DFT results

Formula, Space group, System, Functional, Result
CrSSe, -, sheet, DFT (PBE), calculated band gap 0.00 eV
GeMoSi3Ti3, "Pm, #6", biaxially strained by +1.5% in the (001) plane, PET-MAD-S 1.6 (machine-learned potential), volume 15.0 Å³/atom
Na3NiO8P2, "C2/c, #15", -, PBE+U, magnetic moment 0.07 μB/atom
CO4Si, "C2, #5", -, HSE06@PBE, calculated smallest direct gap 6.944 eV